Relaxed structures from a DFT study of CuCp adsorbed on Al/Cu-terminated η2-CuAl(001) (axes b < c < a)

They can include metastable forms and reference structures, such as a clean host or a free molecule. Learned potentials proposed many of the starting structures, and made any amorphous part.

A slab (Al60C5Cu56H5), relaxed in rev-vdW-DF2 with the first 80 atoms held:
126
Lattice="11.861 0 0 -5.7262 10.3872 0 0 0 27.5" pbc="T T F"
Al 3.222 1.439 6
Cu 5.719 1.651 6.026
Al -0.295 3.516 6
Cu 2.202 3.728 6.026
Al 8.048 5.594 6
Cu -1.315 5.806 6.026
Al 4.531 7.671 6
Cu 7.028 7.883 6.026
Al 1.013 9.749 6
Cu 3.511 9.961 6.026
Al 8.217 1.863 6.053
Al 4.699 3.94 6.053
Al 1.182 6.018 6.053
Al -2.335 8.095 6.053
Al 6.008 10.173 6.053
Cu 1.074 1.818 7.314
Cu 9.417 3.895 7.314
Cu 5.9 5.973 7.314
Cu 2.382 8.05 7.314
Cu -1.135 10.128 7.314
Cu 10.333 1.429 7.399
Cu 6.815 3.507 7.399
Cu 3.298 5.584 7.399
Cu -0.219 7.662 7.399
Cu -3.737 9.739 7.399
Al 5.745 1.694 8.638
Al 2.228 3.772 8.638
Al -1.29 5.849 8.638
Al 7.054 7.926 8.638
Al 3.536 10.004 8.638
Al 2.954 0.985 8.86
Al -0.563 3.063 8.86
Al 7.78 5.14 8.86
Al 4.263 7.217 8.86
Al 0.745 9.295 8.86
Al 0.163 0.276 9.083
Al 8.507 2.353 9.083
Al 4.989 4.431 9.083
Al 1.472 6.508 9.083
Al -2.046 8.586 9.083
Cu 7.436 0.541 10.321
Cu 3.919 2.618 10.321
Cu 0.401 4.696 10.321
Cu -3.116 6.773 10.321
Cu 5.227 8.851 10.321
Cu 4.834 0.152 10.406
Cu 1.317 2.229 10.406
Cu -2.201 4.307 10.406
Cu 6.143 6.384 10.406
Cu 2.625 8.462 10.406
Al 9.552 0.107 11.668
Cu 0.189 0.319 11.694
Al 2.686 0.531 11.72
Al 6.035 2.185 11.668
Cu 8.532 2.397 11.694
Al -0.832 2.608 11.72
Al 2.517 4.262 11.668
Cu 5.015 4.474 11.694
Al 7.512 4.686 11.72
Al -1 6.34 11.668
Cu 1.497 6.551 11.694
Al 3.995 6.763 11.72
Al -4.518 8.417 11.668
Cu -2.02 8.629 11.694
Al 0.477 8.841 11.72
Cu 7.404 0.486 12.982
Cu 3.886 2.564 12.982
Cu 0.369 4.641 12.982
Cu -3.148 6.718 12.982
Cu 5.195 8.796 12.982
Cu 4.802 0.097 13.067
Cu 1.284 2.175 13.067
Cu -2.233 4.252 13.067
Cu 6.111 6.33 13.067
Cu 2.593 8.407 13.067
Al 0.214 0.362 14.305
Al 8.557 2.44 14.305
Al 5.04 4.517 14.305
Al 1.523 6.595 14.305
Al -1.995 8.672 14.305
Al 5.786 1.763 14.539
Al 2.27 3.837 14.53
Al -1.253 5.908 14.54
Al 3.579 10.064 14.537
Al 7.061 7.968 14.576
Al -0.523 3.095 14.742
Al 4.258 7.272 14.733
Al 2.989 1.039 14.751
Al 7.836 5.172 14.765
Al 0.762 9.354 14.765
Cu -3.805 9.604 16.045
Cu 10.258 1.285 16.064
Cu 6.744 3.377 16.09
Cu 3.227 5.441 16.067
Cu -2.908 7.194 16.095
Cu -0.301 7.524 16.078
Cu 7.7 0.977 16.182
Cu 4.197 3.069 16.188
Cu 0.672 5.128 16.164
Cu 5.517 9.282 16.198
Al 0.606 0.987 17.106
Al 8.94 3.064 17.126
Al 5.448 5.205 17.113
Al 1.907 7.226 17.114
Cu -0.451 3.193 17.249
Cu 4.356 7.383 17.227
Al -1.635 9.28 17.194
Cu 3.06 1.145 17.251
Al 5.519 1.297 17.308
Al 2.011 3.386 17.305
Cu 7.888 5.316 17.306
Al -1.477 5.411 17.316
Cu 0.846 9.447 17.271
Al 3.328 9.621 17.316
Al 6.825 7.633 17.591
Cu -2.578 7.232 18.507
C 7.043 8.271 19.748
H 6.286 9.055 19.657
H -2.969 9.568 19.845
C -3.41 8.58 19.967
H 5.841 6.495 20.429
C 6.804 7.002 20.396
C -2.824 7.474 20.636
C 8.004 6.506 20.883
H -1.808 7.437 21.028
H 8.156 5.534 21.346

A slab (Al60C5Cu56H5), relaxed in rev-vdW-DF2 with the first 80 atoms held:
126
Lattice="11.861 0 0 -5.7262 10.3872 0 0 0 27.5" pbc="T T F"
Al 3.222 1.439 6
Cu 5.719 1.651 6.026
Al -0.295 3.516 6
Cu 2.202 3.728 6.026
Al 8.048 5.594 6
Cu -1.315 5.806 6.026
Al 4.531 7.671 6
Cu 7.028 7.883 6.026
Al 1.013 9.749 6
Cu 3.511 9.961 6.026
Al 8.217 1.863 6.053
Al 4.699 3.94 6.053
Al 1.182 6.018 6.053
Al -2.335 8.095 6.053
Al 6.008 10.173 6.053
Cu 1.074 1.818 7.314
Cu 9.417 3.895 7.314
Cu 5.9 5.973 7.314
Cu 2.382 8.05 7.314
Cu -1.135 10.128 7.314
Cu 10.333 1.429 7.399
Cu 6.815 3.507 7.399
Cu 3.298 5.584 7.399
Cu -0.219 7.662 7.399
Cu -3.737 9.739 7.399
Al 5.745 1.694 8.638
Al 2.228 3.772 8.638
Al -1.29 5.849 8.638
Al 7.054 7.926 8.638
Al 3.536 10.004 8.638
Al 2.954 0.985 8.86
Al -0.563 3.063 8.86
Al 7.78 5.14 8.86
Al 4.263 7.217 8.86
Al 0.745 9.295 8.86
Al 0.163 0.276 9.083
Al 8.507 2.353 9.083
Al 4.989 4.431 9.083
Al 1.472 6.508 9.083
Al -2.046 8.586 9.083
Cu 7.436 0.541 10.321
Cu 3.919 2.618 10.321
Cu 0.401 4.696 10.321
Cu -3.116 6.773 10.321
Cu 5.227 8.851 10.321
Cu 4.834 0.152 10.406
Cu 1.317 2.229 10.406
Cu -2.201 4.307 10.406
Cu 6.143 6.384 10.406
Cu 2.625 8.462 10.406
Al 9.552 0.107 11.668
Cu 0.189 0.319 11.694
Al 2.686 0.531 11.72
Al 6.035 2.185 11.668
Cu 8.532 2.397 11.694
Al -0.832 2.608 11.72
Al 2.517 4.262 11.668
Cu 5.015 4.474 11.694
Al 7.512 4.686 11.72
Al -1 6.34 11.668
Cu 1.497 6.551 11.694
Al 3.995 6.763 11.72
Al -4.518 8.417 11.668
Cu -2.02 8.629 11.694
Al 0.477 8.841 11.72
Cu 7.404 0.486 12.982
Cu 3.886 2.564 12.982
Cu 0.369 4.641 12.982
Cu -3.148 6.718 12.982
Cu 5.195 8.796 12.982
Cu 4.802 0.097 13.067
Cu 1.284 2.175 13.067
Cu -2.233 4.252 13.067
Cu 6.111 6.33 13.067
Cu 2.593 8.407 13.067
Al 0.214 0.362 14.305
Al 8.557 2.44 14.305
Al 5.04 4.517 14.305
Al 1.523 6.595 14.305
Al -1.995 8.672 14.305
Al 5.79 1.763 14.526
Al 2.265 3.834 14.538
Al -1.252 5.922 14.526
Al 7.092 7.98 14.541
Al 3.565 10.062 14.542
Al 2.991 1.039 14.748
Al -0.533 3.121 14.751
Al 7.824 5.18 14.758
Al 4.291 7.266 14.765
Al 0.757 9.352 14.757
Cu 10.258 1.301 16.036
Cu -3.812 9.611 16.035
Cu 6.733 3.366 16.07
Cu 3.215 5.443 16.083
Cu -0.304 7.521 16.07
Cu 5.473 9.267 16.116
Cu 7.698 0.982 16.201
Cu 4.17 3.052 16.182
Cu 0.659 5.123 16.183
Cu -2.856 7.216 16.203
Al 8.932 3.059 17.127
Al 5.418 5.138 17.132
Al 1.883 7.223 17.131
Al -1.634 9.298 17.129
Al 0.532 0.895 17.256
Cu 3.027 1.128 17.256
Al 5.504 1.3 17.302
Cu -0.472 3.19 17.265
Al 1.976 3.344 17.299
Cu 7.875 5.29 17.274
Al -1.517 5.446 17.303
Cu 4.343 7.353 17.285
Al 6.838 7.529 17.332
Cu 0.83 9.449 17.273
Al 3.289 9.622 17.331
Cu 5.427 9.211 18.648
H 1.014 0.898 19.957
C 0.312 0.083 20.131
H 10.19 1.132 20.239
C 10.763 0.213 20.34
H -4.056 8.69 20.354
C 6.799 9.103 20.386
C 4.53 9.326 20.731
C 5.616 8.408 20.766
H 3.49 9.096 20.946
H 5.55 7.351 21.011

A slab (Al60C5Cu56H5), relaxed in rev-vdW-DF2 with the first 80 atoms held:
126
Lattice="11.861 0 0 -5.7262 10.3872 0 0 0 27.5" pbc="T T F"
Al 3.222 1.439 6
Cu 5.719 1.651 6.026
Al -0.295 3.516 6
Cu 2.202 3.728 6.026
Al 8.048 5.594 6
Cu -1.315 5.806 6.026
Al 4.531 7.671 6
Cu 7.028 7.883 6.026
Al 1.013 9.749 6
Cu 3.511 9.961 6.026
Al 8.217 1.863 6.053
Al 4.699 3.94 6.053
Al 1.182 6.018 6.053
Al -2.335 8.095 6.053
Al 6.008 10.173 6.053
Cu 1.074 1.818 7.314
Cu 9.417 3.895 7.314
Cu 5.9 5.973 7.314
Cu 2.382 8.05 7.314
Cu -1.135 10.128 7.314
Cu 10.333 1.429 7.399
Cu 6.815 3.507 7.399
Cu 3.298 5.584 7.399
Cu -0.219 7.662 7.399
Cu -3.737 9.739 7.399
Al 5.745 1.694 8.638
Al 2.228 3.772 8.638
Al -1.29 5.849 8.638
Al 7.054 7.926 8.638
Al 3.536 10.004 8.638
Al 2.954 0.985 8.86
Al -0.563 3.063 8.86
Al 7.78 5.14 8.86
Al 4.263 7.217 8.86
Al 0.745 9.295 8.86
Al 0.163 0.276 9.083
Al 8.507 2.353 9.083
Al 4.989 4.431 9.083
Al 1.472 6.508 9.083
Al -2.046 8.586 9.083
Cu 7.436 0.541 10.321
Cu 3.919 2.618 10.321
Cu 0.401 4.696 10.321
Cu -3.116 6.773 10.321
Cu 5.227 8.851 10.321
Cu 4.834 0.152 10.406
Cu 1.317 2.229 10.406
Cu -2.201 4.307 10.406
Cu 6.143 6.384 10.406
Cu 2.625 8.462 10.406
Al 9.552 0.107 11.668
Cu 0.189 0.319 11.694
Al 2.686 0.531 11.72
Al 6.035 2.185 11.668
Cu 8.532 2.397 11.694
Al -0.832 2.608 11.72
Al 2.517 4.262 11.668
Cu 5.015 4.474 11.694
Al 7.512 4.686 11.72
Al -1 6.34 11.668
Cu 1.497 6.551 11.694
Al 3.995 6.763 11.72
Al -4.518 8.417 11.668
Cu -2.02 8.629 11.694
Al 0.477 8.841 11.72
Cu 7.404 0.486 12.982
Cu 3.886 2.564 12.982
Cu 0.369 4.641 12.982
Cu -3.148 6.718 12.982
Cu 5.195 8.796 12.982
Cu 4.802 0.097 13.067
Cu 1.284 2.175 13.067
Cu -2.233 4.252 13.067
Cu 6.111 6.33 13.067
Cu 2.593 8.407 13.067
Al 0.214 0.362 14.305
Al 8.557 2.44 14.305
Al 5.04 4.517 14.305
Al 1.523 6.595 14.305
Al -1.995 8.672 14.305
Al 5.783 1.767 14.526
Al 2.265 3.825 14.541
Al -1.262 5.908 14.541
Al 7.099 7.995 14.526
Al 3.573 10.066 14.538
Al 4.299 7.271 14.75
Al 2.998 1.024 14.758
Al -0.535 3.111 14.764
Al 7.793 5.197 14.758
Al 0.775 9.353 14.75
Cu 3.221 5.457 16.037
Cu -0.294 7.533 16.037
Cu 10.249 1.288 16.082
Cu 6.731 3.366 16.07
Cu 0.646 5.111 16.115
Cu -3.819 9.598 16.07
Cu 7.694 0.968 16.182
Cu 4.178 3.061 16.202
Cu -2.854 7.214 16.202
Cu 5.477 9.283 16.182
Al 0.591 0.981 17.132
Al 8.917 3.068 17.132
Al 5.401 5.143 17.128
Al -1.621 9.291 17.127
Cu 3.048 1.134 17.274
Al 5.516 1.292 17.302
Cu -0.484 3.197 17.284
Al 2.011 3.371 17.33
Cu 7.864 5.295 17.273
Al -1.537 5.466 17.329
Al 1.837 7.126 17.263
Cu 4.332 7.359 17.261
Al 6.811 7.532 17.302
Cu 0.836 9.424 17.262
Al 3.283 9.576 17.299
Cu 0.606 5.046 18.648
H 2.007 7.349 19.961
C 1.445 6.431 20.126
H 3.061 4.878 20.303
H -0.675 7.163 20.284
C 2.006 5.133 20.366
C 0.033 6.34 20.357
C 0.949 4.262 20.756
C -0.264 5.004 20.75
H 1.05 3.205 20.989
H -1.253 4.614 20.978

A slab (Al60C5Cu56H5), relaxed in rev-vdW-DF2 with the first 80 atoms held:
126
Lattice="11.861 0 0 -5.7262 10.3872 0 0 0 27.5" pbc="T T F"
Al 3.222 1.439 6
Cu 5.719 1.651 6.026
Al -0.295 3.516 6
Cu 2.202 3.728 6.026
Al 8.048 5.594 6
Cu -1.315 5.806 6.026
Al 4.531 7.671 6
Cu 7.028 7.883 6.026
Al 1.013 9.749 6
Cu 3.511 9.961 6.026
Al 8.217 1.863 6.053
Al 4.699 3.94 6.053
Al 1.182 6.018 6.053
Al -2.335 8.095 6.053
Al 6.008 10.173 6.053
Cu 1.074 1.818 7.314
Cu 9.417 3.895 7.314
Cu 5.9 5.973 7.314
Cu 2.382 8.05 7.314
Cu -1.135 10.128 7.314
Cu 10.333 1.429 7.399
Cu 6.815 3.507 7.399
Cu 3.298 5.584 7.399
Cu -0.219 7.662 7.399
Cu -3.737 9.739 7.399
Al 5.745 1.694 8.638
Al 2.228 3.772 8.638
Al -1.29 5.849 8.638
Al 7.054 7.926 8.638
Al 3.536 10.004 8.638
Al 2.954 0.985 8.86
Al -0.563 3.063 8.86
Al 7.78 5.14 8.86
Al 4.263 7.217 8.86
Al 0.745 9.295 8.86
Al 0.163 0.276 9.083
Al 8.507 2.353 9.083
Al 4.989 4.431 9.083
Al 1.472 6.508 9.083
Al -2.046 8.586 9.083
Cu 7.436 0.541 10.321
Cu 3.919 2.618 10.321
Cu 0.401 4.696 10.321
Cu -3.116 6.773 10.321
Cu 5.227 8.851 10.321
Cu 4.834 0.152 10.406
Cu 1.317 2.229 10.406
Cu -2.201 4.307 10.406
Cu 6.143 6.384 10.406
Cu 2.625 8.462 10.406
Al 9.552 0.107 11.668
Cu 0.189 0.319 11.694
Al 2.686 0.531 11.72
Al 6.035 2.185 11.668
Cu 8.532 2.397 11.694
Al -0.832 2.608 11.72
Al 2.517 4.262 11.668
Cu 5.015 4.474 11.694
Al 7.512 4.686 11.72
Al -1 6.34 11.668
Cu 1.497 6.551 11.694
Al 3.995 6.763 11.72
Al -4.518 8.417 11.668
Cu -2.02 8.629 11.694
Al 0.477 8.841 11.72
Cu 7.404 0.486 12.982
Cu 3.886 2.564 12.982
Cu 0.369 4.641 12.982
Cu -3.148 6.718 12.982
Cu 5.195 8.796 12.982
Cu 4.802 0.097 13.067
Cu 1.284 2.175 13.067
Cu -2.233 4.252 13.067
Cu 6.111 6.33 13.067
Cu 2.593 8.407 13.067
Al 0.214 0.362 14.305
Al 8.557 2.44 14.305
Al 5.04 4.517 14.305
Al 1.523 6.595 14.305
Al -1.995 8.672 14.305
Al 5.785 1.767 14.518
Al 2.265 3.834 14.528
Al 3.576 10.066 14.523
Al -1.265 5.9 14.577
Al 7.09 7.983 14.571
Al 2.984 1.024 14.744
Al -0.527 3.102 14.747
Al 4.277 7.27 14.748
Al 0.768 9.34 14.743
Al 7.81 5.192 14.759
Cu 10.257 1.281 16.058
Cu 6.73 3.367 16.068
Cu 3.203 5.452 16.062
Cu -0.34 7.564 16.094
Cu -3.763 9.584 16.11
Cu 7.693 0.976 16.154
Cu 4.176 3.064 16.161
Cu 0.647 5.139 16.17
Cu -2.861 7.213 16.153
Cu 5.49 9.285 16.173
Al 0.593 0.972 17.116
Al 8.94 3.067 17.107
Al 5.399 5.155 17.122
Al 1.865 7.223 17.122
Cu 3.045 1.148 17.228
Al 5.48 1.25 17.237
Cu -0.466 3.202 17.248
Cu 0.831 9.45 17.233
Al 1.998 3.388 17.297
Cu 7.85 5.264 17.261
Cu 4.335 7.374 17.253
Al 3.301 9.618 17.297
Al -1.474 5.458 17.415
Al 6.797 7.583 17.408
Al -1.678 9.212 17.597
Cu -2.979 7.009 18.644
C -1.668 9.171 19.865
H -0.646 9.556 19.92
H 2.823 0.66 19.963
C -2.835 9.973 20.132
C -1.993 7.811 20.292
H -1.253 7.048 20.53
C -3.862 9.147 20.565
C -3.359 7.809 20.679
H -4.886 9.45 20.776
H 7.972 6.971 21.132

A slab (Al60C5Cu56H5), relaxed in rev-vdW-DF2 with the first 80 atoms held:
126
Lattice="11.861 0 0 -5.7262 10.3872 0 0 0 27.5" pbc="T T F"
Al 3.222 1.439 6
Cu 5.719 1.651 6.026
Al -0.295 3.516 6
Cu 2.202 3.728 6.026
Al 8.048 5.594 6
Cu -1.315 5.806 6.026
Al 4.531 7.671 6
Cu 7.028 7.883 6.026
Al 1.013 9.749 6
Cu 3.511 9.961 6.026
Al 8.217 1.863 6.053
Al 4.699 3.94 6.053
Al 1.182 6.018 6.053
Al -2.335 8.095 6.053
Al 6.008 10.173 6.053
Cu 1.074 1.818 7.314
Cu 9.417 3.895 7.314
Cu 5.9 5.973 7.314
Cu 2.382 8.05 7.314
Cu -1.135 10.128 7.314
Cu 10.333 1.429 7.399
Cu 6.815 3.507 7.399
Cu 3.298 5.584 7.399
Cu -0.219 7.662 7.399
Cu -3.737 9.739 7.399
Al 5.745 1.694 8.638
Al 2.228 3.772 8.638
Al -1.29 5.849 8.638
Al 7.054 7.926 8.638
Al 3.536 10.004 8.638
Al 2.954 0.985 8.86
Al -0.563 3.063 8.86
Al 7.78 5.14 8.86
Al 4.263 7.217 8.86
Al 0.745 9.295 8.86
Al 0.163 0.276 9.083
Al 8.507 2.353 9.083
Al 4.989 4.431 9.083
Al 1.472 6.508 9.083
Al -2.046 8.586 9.083
Cu 7.436 0.541 10.321
Cu 3.919 2.618 10.321
Cu 0.401 4.696 10.321
Cu -3.116 6.773 10.321
Cu 5.227 8.851 10.321
Cu 4.834 0.152 10.406
Cu 1.317 2.229 10.406
Cu -2.201 4.307 10.406
Cu 6.143 6.384 10.406
Cu 2.625 8.462 10.406
Al 9.552 0.107 11.668
Cu 0.189 0.319 11.694
Al 2.686 0.531 11.72
Al 6.035 2.185 11.668
Cu 8.532 2.397 11.694
Al -0.832 2.608 11.72
Al 2.517 4.262 11.668
Cu 5.015 4.474 11.694
Al 7.512 4.686 11.72
Al -1 6.34 11.668
Cu 1.497 6.551 11.694
Al 3.995 6.763 11.72
Al -4.518 8.417 11.668
Cu -2.02 8.629 11.694
Al 0.477 8.841 11.72
Cu 7.404 0.486 12.982
Cu 3.886 2.564 12.982
Cu 0.369 4.641 12.982
Cu -3.148 6.718 12.982
Cu 5.195 8.796 12.982
Cu 4.802 0.097 13.067
Cu 1.284 2.175 13.067
Cu -2.233 4.252 13.067
Cu 6.111 6.33 13.067
Cu 2.593 8.407 13.067
Al 0.214 0.362 14.305
Al 8.557 2.44 14.305
Al 5.04 4.517 14.305
Al 1.523 6.595 14.305
Al -1.995 8.672 14.305
Al 5.791 1.756 14.528
Al 2.25 3.811 14.544
Al -1.257 5.919 14.528
Al 7.098 7.993 14.531
Al 3.573 10.075 14.531
Al 2.995 1.015 14.745
Al -0.557 3.114 14.747
Al 7.807 5.192 14.759
Al 4.3 7.282 14.767
Al 0.778 9.344 14.759
Cu 3.218 5.448 16.031
Cu 10.258 1.291 16.077
Cu 4.17 3.033 16.123
Cu 6.729 3.368 16.085
Cu 0.643 5.116 16.125
Cu -0.298 7.518 16.085
Cu -3.821 9.606 16.077
Cu 7.693 0.984 16.179
Cu -2.852 7.212 16.179
Cu 5.489 9.293 16.192
Al 0.598 1.012 17.141
Al 8.94 3.077 17.119
Al -1.621 9.314 17.118
Al 5.417 5.133 17.166
Al 1.881 7.223 17.166
Cu 3.046 1.156 17.259
Al 5.512 1.318 17.313
Cu -0.456 3.225 17.261
Cu 7.876 5.296 17.271
Al -1.507 5.463 17.312
Cu 4.367 7.393 17.282
Al 6.837 7.536 17.306
Cu 0.837 9.454 17.271
Al 3.299 9.626 17.306
Al 2.028 3.432 17.374
Cu 3.236 5.487 18.535
H 2.079 3.236 20.128
C 2.577 4.202 20.183
H 4.752 3.635 20.291
C 3.99 4.41 20.326
C 1.933 5.474 20.334
H 0.86 5.65 20.296
C 4.206 5.796 20.563
C 2.94 6.452 20.566
H 5.173 6.276 20.695
H 2.774 7.518 20.701
